K2PdHg2Cl8 [C2/m], -1.5% biaxial strain in the (100) plane / r2SCAN meta-GGA / hole eff. mass (directional harmonic avg.): 3.892 m0 / strain-induced change in total energy: 1.583 meV/atom / average in-plane stress (tensile positive): -0.477 GPa
YBiO4 [I41/amd], -2.4% biaxial strain in the (001) plane / DFT (PBEsol) (remark: doubtful) / hole eff. mass (directional harmonic avg.): 0.629 m0